ordered Sn0.5Si1.5GeC (space group Cm); LDA (remark: doubtful: it includes the strain energy of another functional's geometry); formation energy: 0.3 eV/atom